Calculated properties

| crystal | symmetry | system | method | remark | result | lab value |
|---|---|---|---|---|---|---|
| TaNi2Ga | P4/mmm, No. 123 | - | vdW-DF-C09 | - | DOS within ~0.2 eV of E_F 0.682 states/eV per atom; ⟨v_F⟩ 4.729 10⁵ m/s | - |
| rock-salt CaO | Fm-3m | +1.5% shear strain between [110] and [001] | DFT-r2SCAN | - | minimum optical phonon frequency ω_min at the Γ point (imaginary modes negative) 290.7 cm^-1 | - |
| In2LuAlSe5S | P1, No. 1 | - | MACE-MPA-0+D3(BJ) (machine-learned potential) | - | bulk modulus K 63 GPa | - |
| NbReS3Se | P3m1, No. 156 | - | HSE06+D3(BJ) | - | ΔE_f -0.82 eV/atom | - |
| K2HgTe | Fm-3m | - | PET-OMat-S+D3(BJ) (machine-learned potential) | - | G_H 11.44 GPa; aggregate Young's modulus Y (VRH) 28.13 GPa; elastic stiffness constant C11 28.69 GPa; elastic stiffness constant C12 11.68 GPa; elastic stiffness constant C44 13.95 GPa; polycrystalline Poisson's ratio ν (Hill average) 0.230 | - |
| Cu2CaSiS4 | I-42m, No. 121 | - | DFT-PBEsol | doubtful | average electron effective mass 0.84 mₑ | - |
| La3CuGe3 | Imm2, No. 44 | -1% (001) biaxial strain | DFT-r2SCAN | - | DOS within ~0.2 eV of E_F 0.766 states/eV per atom; strain energy per atom 2.103 meV per atom; average of the two in-plane principal stresses (tension taken as positive) -1.424 GPa | - |
| zinc oxide | P3m1, No. 156 | (0001) plane strained biaxially by +2.4%, remaining dimensions unchanged | GW (G0W0@HSE06) | - | calculated E_g^dir 2.822 eV | unstrained ZnO (wurtzite, P63mc): band gap 3.37 eV |
| Ta3NbAsP3 | Cm, No. 8 | - | HSE03 | - | Nb4AsP3–Ta4AsP3 mixing energy (Cm endmembers as reference) 0.244 meV per atom | - |
| PbGeTe4 | I422 | +0.5% biaxial strain in the (001) plane | DFT-r2SCAN | - | DOS within ~0.2 eV of E_F 0.121 states/eV per atom; strain energy per atom 0.418 meV per atom; average of the two in-plane principal stresses (tension taken as positive) 0.440 GPa | - |
| Al4PAsSb2 | Pmm2, No. 25 | - | DFT-PBEsol | - | longitudinal sound speed in the polycrystalline material 5.403 km/s; speed of sound (shear waves, polycrystal) 2.996 km/s; Θ_D (elastic) 338.7 K | - |
| RbLi2SbBr6 | R-3, No. 148 | - | PBE0 | - | calculated band gap E_g 4.38 eV | - |